First-principles data

Ta10AlZn in C2/m by PET-OMat-S (machine-learned potential) -> formation energy from the elements -0.01 eV per atom
Sc2NbB6 in P6/mmm by r2SCAN+rVV10 (remark: doubtful: it includes the strain energy of another functional's geometry) -> formation energy from the elements -0.97 eV per atom
Au2Cu3InSn6 in R-3 by r²SCAN -> formation energy from the elements -0.02 eV per atom
InAlBSb3 in Imm2 by r²SCAN -> formation energy from the elements 0.14 eV per atom